Within OFR2, Ti2ReSSe5 [Cm] (on the lattice of Mo2ReSSe5) is found to have a density of states within about 0.2 eV of the Fermi level of 0.745 states/eV per atom. Within LDA, tetragonal TaNTe [P4/nmm, No. 129] (keeping the UNTe lattice) (remark: doubtful: it relaxed to a cell whose proportions differ from the given one's by over 8%) is found to have a density of states within about 0.2 eV of the Fermi level of 0.458 states/eV per atom. Within r2SCAN+SOC, hexagonal BaRh₃Ge₂ [P6/mmm, No. 191] (remark: doubtful) is found to have a density of states within about 0.2 eV of the Fermi level of 0.251 states/eV per atom. orthorhombic Mn₂Co₃In [Cmmm, No. 65] was studied in GGA-PBEsol, where its density of states within about 0.2 eV of the Fermi level equals 0.648 states/eV per atom, its spin polarisation near the Fermi level equals 56.41 % and its largest spin moment on one atom equals 2.766 μB. Within r²SCAN, orthorhombic ZrSn₅Ga₂O₂ [Amm2, No. 38] (remark: doubtful) is found to have a density of states within about 0.2 eV of the Fermi level of 0.314 states/eV per atom. orthorhombic IrCu₂Al₄ [Cmmm, No. 65] (external pressure of 1.5 GPa) was studied in HSE06, where its density of states within about 0.2 eV of the Fermi level equals 0.194 states/eV per atom. Within r²SCAN, WCo4Ti5 [P4/mmm] (remark: doubtful: the cells may be in different spin or electronic states, so their differences needn't come from the stated change) is found to have a density of states within about 0.2 eV of the Fermi level of 0.972 states/eV per atom. Within GGA-PBEsol, monoclinic IrRhSi₂ [P2₁/m, No. 11] (remark: doubtful: the average over energy may be far from the value at the Fermi level itself, and can even change the other way) is found to have a density of states within about 0.2 eV of the Fermi level of 0.335 states/eV per atom. rhombohedral MoCo [R3̄m, No. 166] was studied in r2SCAN+SOC (remark: not the ground state), where its density of states within about 0.2 eV of the Fermi level equals 0.823 states/eV per atom, its largest spin moment on one atom equals 1.700 μB and its largest orbital moment on one atom, in size equals 0.079 μB. monoclinic Sb₄SSe₅ [C2/m, No. 12] was studied in r²SCAN, where its density of states within about 0.2 eV of the Fermi level equals 0.102 states/eV per atom. orthorhombic CoPt₃Ni₂Si₃ [Imm2, No. 44] (uniaxial [001] strain of +0.5%) was studied in LDA, where its density of states within about 0.2 eV of the Fermi level equals 0.688 states/eV per atom. CoNi [R-3m] (at 9 GPa) was studied in vdW-DF2, where its density of states within about 0.2 eV of the Fermi level equals 1.019 states/eV per atom, its mean Fermi velocity equals 3.611 10⁵ m/s, its spin polarisation near the Fermi level equals -71.79 % and its largest spin moment on one atom equals 1.617 μB. Measurements on CoNi (Fm-3m) at ambient pressure find an ordered moment of 1.8 μB (for Co, neutron diffraction). Within GGA-PBEsol, monoclinic Cs₃PbSb₃ [Cm, No. 8] is found to have a density of states within about 0.2 eV of the Fermi level of 0.131 states/eV per atom. tetragonal Ca₂Au₄GaGe₃ [P4̄m2, No. 115] was studied in TPSS, where its density of states within about 0.2 eV of the Fermi level equals 0.410 states/eV per atom. rhombohedral AlB₄Sb₃As₂ [R3m, No. 160] was studied in HSE06, where its density of states within about 0.2 eV of the Fermi level equals 0.128 states/eV per atom. tetragonal InBi (indium monobismuthide) [P4/nmm, No. 129] ((110) biaxial strain, ε = +0.8%) was studied in WC (remark: doubtful: the k-mesh, or the interpolation on it, may be too coarse), where its density of states within about 0.2 eV of the Fermi level equals 0.266 states/eV per atom and its mean Fermi velocity equals 5.876 10⁵ m/s. A sheet of TiCl3 was studied in WC, where its density of states within about 0.2 eV of the Fermi level equals 0.886 states/eV per atom, its spin polarisation near the Fermi level equals 100 % and its largest spin moment on one atom equals 0.774 μB. tetragonal Y₃ZrRh₄ [P4/mmm, No. 123] ((001) biaxial strain, ε = +1%) was studied in MS-B86bl (remark: doubtful: the k-mesh, or the interpolation on it, may be too coarse), where its density of states within about 0.2 eV of the Fermi level equals 0.552 states/eV per atom. cubic Hf₄Se [Pm3̄m, No. 221] was studied in N12-SX, where its density of states within about 0.2 eV of the Fermi level equals 0.463 states/eV per atom. Within HSE06, Pt4Cd3Al [I4/mmm] (on the lattice of Pt4Zn3Al) is found to have a density of states within about 0.2 eV of the Fermi level of 0.181 states/eV per atom, a shear modulus (Hill average) of 104.2 GPa, a Young's modulus (Hill average) of 282.1 GPa, an elastic constant C11 of 423.6 GPa, an elastic constant C12 of 253.3 GPa and an elastic constant C13 of 283.9 GPa. Within r²SCAN, Y3GaSe2 [Immm] is found to have a density of states within about 0.2 eV of the Fermi level of 0.204 states/eV per atom. Within LAK, trigonal V₂CrRuN₄ [P3m1, No. 156] is found to have a density of states within about 0.2 eV of the Fermi level of 0.587 states/eV per atom. monoclinic NiAu₂ [C2/m, No. 12] (external pressure of 4 GPa) was studied in HSE06, where its density of states within about 0.2 eV of the Fermi level equals 0.249 states/eV per atom, its spin polarisation near the Fermi level equals -16.58 % and its largest spin moment on one atom equals 0.949 μB. Within HSE06, tetragonal MgY₃Al₂ [P4/mmm, No. 123] is found to have a density of states within about 0.2 eV of the Fermi level of 0.434 states/eV per atom, a shear modulus (Hill average) of 40.57 GPa, a Young's modulus (Hill average) of 98.77 GPa, an elastic constant C11 of 84.71 GPa, an elastic constant C12 of 42.59 GPa and an elastic constant C13 of 46.47 GPa. Within OFR2, tetragonal MnAl (manganese aluminum) [P4/mmm, No. 123] (+3% strain along the [110] axis, no transverse cell relaxation) is found to have a density of states within about 0.2 eV of the Fermi level of 0.515 states/eV per atom, a mean Fermi velocity of 4.770 10⁵ m/s, a spin polarisation near the Fermi level of -39.76 %, a largest spin moment on one atom of 2.504 μB, an energy relative to the unstrained cell of 8.170 meV/atom and a uniaxial stress, positive in tension of 7.194 GPa. As measured, unstrained MnAl (τ, P4/mmm) has an ordered moment of 1.94 μB (for Mn). Within HSEsol+SOC, tetragonal Ta₂Cr [I4/mmm, No. 139] (uniaxial [110] strain of +1%) is found to have a density of states within about 0.2 eV of the Fermi level of 0.725 states/eV per atom, a mean Fermi velocity of 4.798 10⁵ m/s, an energy relative to the unstrained cell of 0.083 meV/atom and a uniaxial stress, positive in tension of 0.380 GPa. rhombohedral MnFe₃ [R3̄m, No. 166] (+2.4% strain along the [0001] axis, no transverse cell relaxation) was studied in GGA-PBEsol, where its density of states within about 0.2 eV of the Fermi level equals 1.233 states/eV per atom, its mean Fermi velocity equals 2.609 10⁵ m/s, its spin polarisation near the Fermi level equals 53.56 %, its largest spin moment on one atom equals 2.033 μB and its uniaxial stress, positive in tension equals 8.666 GPa. Within r2SCAN+D3(BJ), Ta2ReS4Se2 [P3m1] is found to have a density of states within about 0.2 eV of the Fermi level of 0.702 states/eV per atom and a largest spin moment on one atom of 0.638 μB. Fe3Ir5CoNi [Pm] was studied in TM (remark: doubtful: the cells may be in different spin or electronic states, so their differences needn't come from the stated change), where its density of states within about 0.2 eV of the Fermi level equals 1.074 states/eV per atom, its spin polarisation near the Fermi level equals 0.11 % and its largest spin moment on one atom equals 2.337 μB. CaAgCl6 [R-3m] (on the lattice of BaAgCl6) was studied in r²SCAN, where its density of states within about 0.2 eV of the Fermi level equals 0.271 states/eV per atom. hexagonal YPt₂Al [P6₃/mmc, No. 194] was studied in GGA-PBEsol, where its density of states within about 0.2 eV of the Fermi level equals 0.522 states/eV per atom, its shear modulus (Hill average) equals 53.05 GPa, its Young's modulus (Hill average) equals 141.6 GPa, its elastic constant C11 equals 220.0 GPa, its elastic constant C12 equals 133.2 GPa and its elastic constant C13 equals 96.79 GPa. tetragonal Mg₂LaInSi [I4mm, No. 107] was studied in r²SCAN, where its density of states within about 0.2 eV of the Fermi level equals 0.539 states/eV per atom.